RPBE on r2SCAN geometries run on RhSi [Pnma, #62], vacancy-mediated Ge diffusion, Si-site species + V_Si pair, cell setting with b < a < c (remark: not checked against measurements; activation energies built on it missed their lab check) finished: migration energy along [010] = 0.99 eV, upper bound on the 3D migration barrier = 1.91 eV, maximum saddle-point energy of the dopant-moving jumps, with the lowest dopant–vacancy pair as zero = 0.95 eV
PBEsol on r2SCAN geometries run on MoN [Pnma, #62], vacancy-mediated Sn diffusion, Mo-site substitution plus Mo vacancy, b < c < a cell convention (remark: not checked against measurements; the perfect host can distort, which makes this less sure; a structure wasn't relaxed in its final electronic state; activation energies built on it missed their lab check) finished: migration energy along [010] = 3.25 eV, upper bound on the migration barrier within the (100) plane = 3.64 eV, upper bound on the 3D migration barrier = 3.97 eV, maximum saddle-point energy of the dopant-moving jumps, with the lowest dopant–vacancy pair as zero = 0.61 eV